cubic CoV [Pm-3m, #221], (110) slab, 12.1 Å slab
functional: N12
mean density of states in a window of roughly ±0.2 eV centred on EF: 1.349 states/eV per atom
DOS spin polarization near EF: 41.78 %
largest single-site spin moment (m_max): 1.169 μB

tetragonal Nb2W [I4/mmm, #139]
functional: r²SCAN
a: 3.238 Å
c-axis length: 9.846 Å
density: 11.89 g/cc
nearest-neighbor distance averaged over all atoms: 2.789 Å
min. internuclear distance: 2.789 Å

Pb2SnS3 [Pmmn], (010) surface, 12.4 Å film
functional: GGA-PBEsol
E_vac − E_VBM: 4.0 eV

tetragonal cesium sodium iron chloride [I4/mmm, #139], S atom occupying a Cl lattice site, 1/18 substitution
functional: AM05
total spin moment ms of the cell: 14 μB
largest single-site spin moment (m_max): 3.913 μB

Sr4Rh2Au2CN [I4/mmm]
functional: r²SCAN
density: 7.244 g/cc
nearest-neighbor distance averaged over all atoms: 2.480 Å
a: 7.644 Å
c-axis length: 7.660 Å
average distance from N to its 2 nearest neighbors: 1.976 Å
average distance from C to its 2 nearest neighbors: 1.854 Å

CoPdGe4 [R-3m], Ru substituting for Co, 1 in 4
functional: MACE-MPA-0 (machine-learned potential)
substitutional energy: 0.2 eV

monoclinic NbMo5 [C2/m, #12], (010) slab, 6.7 Å slab
functional: r²SCAN
WF: 4.7 eV

orthorhombic Ga5SbAs2Se3 [Pmm2, #25]
functional: r2SCAN+rVV10
remark: doubtful: it includes the strain energy of another functional's geometry
heat of formation: -0.5 eV atom⁻¹

Ag3Rh3Co6Al4 [Cm]
functional: r²SCAN
mean atomic volume: 13 Å3/atom

rhombohedral Al4PAsSb2 [R3m, #160], neutral Al vacancy (next to 1 P and 3 Sb), periodic cell with 32 atoms
functional: HSE
remark: doubtful
total spin moment ms of the cell: 0.499 μB
largest single-site spin moment (m_max): 0.163 μB

tetragonal Ba2Sc2Sb2P [I4/mmm, #139], (100) slab, 12.3 Å slab
functional: HSEsol
WF: 2.8 eV

ScCuZrSe4 [Imma], Ti substituting for Sc, 1 in 4
functional: HSE
remark: doubtful: a hybrid seldom loses a moment, so this one has probably kept a false state from its start
calculated largest eigenvalue gap in the neighborhood of the Fermi level: 0.258 eV
calculated occupied-unoccupied gap: 0.000 eV
total spin moment ms of the cell: 0.000 μB
largest single-site spin moment (m_max): 0.000 μB